monoclinic OsRu3Te4Se4 [C2/m, No. 12], ε = +1.5% along [100], all other strain components zero; MACE-MPA-0 (machine-learned potential); strain energy 2.334 meV/atom; uniaxial stress (+ tensile, − compressive) 2.296 GPa
trigonal ZnHg2Sb2 [P3m1, No. 156], (0001)-plane biaxial strain: -1%; PET-OMAD-S (machine-learned potential); strain energy 0.983 meV/atom; mean in-plane normal stress in the tension-positive convention -0.622 GPa
WZ GaAs, sheared by +3.6% between the [0001] and [1-100] axes; bond-order (force field); strain energy 3.450 meV/atom; shear stress τ 1.345 GPa
LaRh2O6 [P-31m], +2.4% biaxial strain in the (10-10) plane, other dimensions held; r2SCAN (remark: doubtful); strain energy 13.48 meV/atom
monoclinic ordered GeSe0.5Te0.5 [P2_1/m, No. 11], sheared by +2.25% between the [100] and [010] axes; r2SCAN+rVV10; strain energy 2.105 meV/atom; shear stress τ 1.164 GPa
Cs2NaMnH6 [P-3m1], -1.5% biaxial strain in the (0001) plane; MACE-MPA-0 (machine-learned potential); strain energy 1.431 meV/atom; mean in-plane normal stress in the tension-positive convention -0.810 GPa
BeHg4Se5 [I-4], +0.8% biaxial strain in the (100) plane; SOGGA; strain energy 0.551 meV/atom; mean in-plane normal stress in the tension-positive convention 0.459 GPa
orthorhombic CoFeSi [Pnma, No. 62], (010)-plane biaxial strain: +2.4%; MACE-MPA-0 (machine-learned potential); strain energy 10.85 meV/atom; mean in-plane normal stress in the tension-positive convention 6.084 GPa
trigonal RhLiCs2F6 [P-3m1, No. 164], -1% axial strain in the [11-20] direction; PBEsol; strain energy 0.201 meV/atom; uniaxial stress (+ tensile, − compressive) -0.373 GPa
ramsdellite-type TiO2, -1.5% axial strain in the [010] direction; PET-OMAD-S (machine-learned potential); strain energy 2.604 meV/atom; uniaxial stress (+ tensile, − compressive) -5.002 GPa
orthorhombic MgCa3 [Cmcm, No. 63], -0.75% axial strain in the [001] direction; r2SCAN (remark: doubtful); strain energy -0.007 meV/atom
hexagonal Au2Nb [P6/mmm, No. 191], +3% biaxial strain parallel to (0001), zero out-of-plane strain; PET-OMAD-S (machine-learned potential); strain energy 41.79 meV/atom; mean in-plane normal stress in the tension-positive convention 12.14 GPa
rhombohedral Fe2Sb3 [R-3c, No. 167], (0001)-plane biaxial strain: -0.75%; rVV10 (remark: doubtful); strain energy 0.882 meV/atom; mean in-plane normal stress in the tension-positive convention -0.958 GPa
trigonal Al3Ga3As2Sb4 [P3m1, No. 156], -2.4% biaxial strain parallel to (10-10), zero out-of-plane strain; PBEsol; strain energy 14.40 meV/atom; mean in-plane normal stress in the tension-positive convention -3.666 GPa
L12 Rh3V, +2.4% biaxial strain parallel to (111), zero out-of-plane strain; CHGNet 0.3.0 (machine-learned potential); strain energy 24.43 meV/atom; mean in-plane normal stress in the tension-positive convention 10.49 GPa
orthorhombic Ag5Cu [Cmmm, No. 65], (001)-plane biaxial strain: +3%; r2SCAN; strain energy 4.439 meV/atom; mean in-plane normal stress in the tension-positive convention 1.248 GPa
tetragonal ZrHf4N4 [I4/m, No. 87], (001)-plane biaxial strain: -1%; PBEsol; strain energy 3.711 meV/atom; mean in-plane normal stress in the tension-positive convention -4.474 GPa
monoclinic Na4Cd4P2BiSb [Pm, No. 6], sheared by +3.38% between the [100] and [010] axes; PBEsol; strain energy 1.642 meV/atom; shear stress τ 0.636 GPa
trigonal Zn2MgO3 [P3m1, No. 156], -1.2% axial strain in the [11-20] direction; PBEsol; strain energy 0.666 meV/atom; uniaxial stress (+ tensile, − compressive) -1.461 GPa
triclinic SnGe2C3Si2 [P1, No. 1], +2.4% biaxial strain parallel to (001), zero out-of-plane strain; PET-OMat-S (machine-learned potential); strain energy 15.55 meV/atom; mean in-plane normal stress in the tension-positive convention 6.748 GPa
hexagonal Ni7Mo [P-6m2, No. 187], (0001)-plane biaxial strain: -1%; PET-OMat-S (machine-learned potential); strain energy 3.005 meV/atom; mean in-plane normal stress in the tension-positive convention -4.373 GPa
C14 Cr2Ti, (10-10)-plane biaxial strain: -2.25%; r2SCAN (remark: doubtful); strain energy 14.99 meV/atom
tetragonal Ag4CaBa3Se2Te2F4 [I4mm, No. 107], (001)-plane biaxial strain: +2.4%; SCAN+rVV10; strain energy 4.237 meV/atom; mean in-plane normal stress in the tension-positive convention 1.225 GPa
monoclinic Ba2Si3O8 [P2_1, No. 4], (001)-plane biaxial strain: -0.75%; r2SCAN; strain energy 0.592 meV/atom; mean in-plane normal stress in the tension-positive convention -0.809 GPa
Na3AuTe2 [I4132], +1.2% uniaxial strain along [111]; PBEsol; strain energy 0.214 meV/atom; uniaxial stress (+ tensile, − compressive) 0.264 GPa
tetragonal BaLi2SiO4 [I-42m, No. 121], (100)-plane biaxial strain: -1%; rigid-ion Morse (force field); strain energy 0.948 meV/atom; mean in-plane normal stress in the tension-positive convention -1.255 GPa
monoclinic Ag2Rb5KBr4 [C2/m, No. 12], -0.75% axial strain in the [100] direction; r2SCAN; strain energy 0.082 meV/atom; uniaxial stress (+ tensile, − compressive) -0.082 GPa
tetragonal GaAlAu10Sr2 [P-4m2, No. 115], -1% axial strain in the [001] direction; PET-OMat-S (machine-learned potential); strain energy 0.727 meV/atom; uniaxial stress (+ tensile, − compressive) -1.154 GPa
cubic SnO2 [Fd-3m, No. 227], sheared by +1.5% between the [110] and [001] axes; PET-OMat-S (machine-learned potential); strain energy 0.741 meV/atom; shear stress τ 1.013 GPa
NbRuFeIn [F-43m], -1.5% biaxial strain in the (001) plane; LAK; strain energy 7.650 meV/atom; mean in-plane normal stress in the tension-positive convention -5.052 GPa
monoclinic SnPb7S6Se2 [P2/m, No. 10], (100)-plane biaxial strain: +3%; PBEsol; strain energy 13.78 meV/atom; mean in-plane normal stress in the tension-positive convention 2.859 GPa
UCoP2 [P4/nmm], +2% uniaxial strain along [001]; r2SCAN (remark: doubtful); strain energy 3.185 meV/atom; uniaxial stress (+ tensile, − compressive) 3.260 GPa